(10-14) boundary between two Ru grains by LDA (SIESTA, unrelaxed, basis: double-ζ polarised, mesh ang: 28, transmission mesh ang: 130) -> area-specific resistance (ASR) 0.5693 fΩ m²
O adsorbed on monolayer Fe on Ni(111) under +4.8% strain by PET-MAD (a learned potential) -> O adsorption energy at 1/4 ML coverage -4.88 eV, E_ads(O) from 1/4 to 1/2 ML -4.32 eV, ΔE_ads(O, 1/2 → 1 ML) -3.41 eV, perpendicular O–substrate stretch at θ = 1/4 ML 511 cm⁻¹
B hopping along Si⁰-Si²⁺-O at a Si(110)/SiO2 interface, model A (entry 66: Si-Si 2.34 Å, Si-O-Si 151°) by PET-MAD (a learned potential) -> formation energy with respect to the atom in crystalline silicon 2.64 eV, hopping barrier 0.824 eV
substitutional In on Si site 1 (2 Ge and 2 Si neighbors) in layer 3 of the a-Ti0.50(Si,Ge)0.50/Si0.5Ge0.5 interface (sample 9) by r²SCAN -> volume increase due to the dopant 6.10 Å³, energy left over after taking out the dopant atom 0.0017 eV, magnitude of the irreversible volume change left after dopant removal 0.64 Å³
Si0.5Ge0.5 contacted by amorphous Ti0.50(Si,Ge)0.50 (wide sample 3) with the Si atom at site 3 of plane 4 (first neighbours: 2 Ge, 2 Si) replaced by S by PET-MAD (a learned potential, unrelaxed) -> energy of segregation from the bulk -0.563 eV
a Σ11(113) grain boundary in Cu with S in hole 2 and O for its tight atom, in a 2-fold cell by PET-MAD (a learned potential) -> ΔE_seg per defect -0.258 eV, excess free volume 1.26 angstrom
Ru (20-21) grain boundary with interstitial O at sites 1 and 2 and substitutional O at the tight site by LDA (SIESTA, on a learned potential's structure, single-ζ) -> area-specific resistance (ASR) 1.194 fΩ m²
oxygen on Cu(111) at +1% strain by PET-MAD (a learned potential) -> O adsorption energy at 1/4 ML coverage -2.75 eV, E_ads(O) from 1/4 to 1/2 ML -1.41 eV, ΔE_ads(O, 1/2 → 1 ML) 0.319 eV, perpendicular O–substrate stretch at θ = 1/4 ML 464 cm⁻¹
a Σ7(123) grain boundary in Cu with S for its roomy atom by PET-MAD (a learned potential) -> ΔE_seg per defect -0.349 eV, boundary energy γ 0.691 J m-2, excess free volume 0.914 angstrom
7-fold supercell of a Σ3(111) cobalt grain boundary containing a monovacancy at the most compressed site by r2SCAN (our DFT code, on a learned potential's structure) -> area-specific resistance (ASR) 0.3294 fΩ m²
indium impurity occupying silicon site 4 in plane 4, surrounded by 4 Si, at an amorphous Ti0.50Si0.50 contact on silicon (sample 3) by r2SCAN (VASP, relaxed, k points: 4, spin orbit: False) -> energy of segregation from the bulk -0.878 eV, change in electron Schottky barrier height 0.554 eV, volume increase due to the dopant 8.72 Å³
P diffusion step along O-Si⁴⁺-O (site 113, θ(Si-O-Si) = 148°, 147°) in an amorphous SiO2 network with a VO defect by HSE06 -> formation energy with respect to the atom in crystalline silicon 3.20 eV, ΔE of the hop -0.658 eV, hopping barrier 0.976 eV
B at void site 1 (no neighbors) in the film of an a-Ti0.50(Si,Ge)0.50/Si0.5Ge0.5 contact (wide sample 8) by HSE06 + SOC -> energy of segregation from the bulk -0.148 eV, change in electron Schottky barrier height -0.101 eV
CH2CHF elimination from F3Si–CH2CHF2 by MP2 (PySCF) -> E_act 1.392 eV, ΔEr -0.507 eV
FH2Si–PH2 bond insertion by CF(OCH3) by OrbMol (a learned potential, on PBE0 structures) -> precursor complex binding energy 16.38 kJ mol⁻¹, insertion activation energy ΔE‡ 29.89 kJ mol⁻¹, reaction energy E_rxn -135.27 kJ mol⁻¹
O adsorbed on monolayer Pt on Ag(111) under +3.4% strain by the mean of r2SCAN and BEEF-vdW (remark: may be unconverged) -> work function change at 1/4 ML -0.10 eV
oxygen on a monolayer of Re on W(110) at +0.7% strain by the mean of r2SCAN and BEEF-vdW -> O adsorption energy at 1/4 ML coverage -3.49 eV, E_ads(O) from 1/4 to 1/2 ML -3.18 eV, ΔE_ads(O, 1/2 → 1 ML) -2.71 eV, work function change at 1/4 ML 0.22 eV, perpendicular O–substrate stretch at θ = 1/4 ML 495 cm⁻¹, energy of surface–subsurface layer interchange in the presence of chemisorbed O -0.13 eV per atom
Si migration via Si³⁺–O–Si⁴⁺ at the Si(110)/SiO2 interface (model C, crossing 13, Si–O–Si bond angle 136°) under +3.2% strain by HSE06 -> formation energy with respect to the atom in crystalline silicon 2.49 eV, ΔE of the hop 0.0693 eV
aluminum impurity occupying silicon site 1 in plane 4, surrounded by 4 Si, at an amorphous Ti0.50Si0.50 contact on silicon (sample 11) by r2SCAN (VASP, relaxed) -> energy of segregation from the bulk -0.871 eV, change in electron Schottky barrier height 0.486 eV, volume increase due to the dopant 2.27 Å³
O_ads on Rh(111) (O2 dose 30 L, dosing temperature 600 K) by kinetic Monte Carlo on BEEF-vdW (Quantum ESPRESSO) -> O coverage 0.46 ML
tin substituted for silicon at site 1 (next to 1 Ti and 4 Si) in atomic layer 2 of wide sample 1 of an amorphous Ti0.50Si0.50 contact on silicon by PET-MAD (a learned potential, unrelaxed) -> energy of segregation from the bulk 0.268 eV
Σ19(116) grain boundary in Cu (structure 2) with O at interstitial site 1 by PET-MAD (a learned potential, grain ang: 20, relaxed ang: 15) -> ΔE_seg per defect -0.791 eV, boundary energy γ 0.491 J m-2, excess free volume 0.304 angstrom
interfacial Li migration in Si(110)/SiO2 (model H, O-Si⁴⁺-O path around site 5, θ(Si-O-Si) = 114°, 134°) by PET-MAD (a learned potential) -> ΔE of the hop -0.0504 eV, hopping barrier 0.152 eV
a Σ5 twist (100) grain boundary in Cu with C in hole 2 and S for its tight atom by PET-MAD (a learned potential) -> ΔE_seg per defect 0.0438 eV, boundary energy γ 0.864 J m-2, excess free volume 0.901 angstrom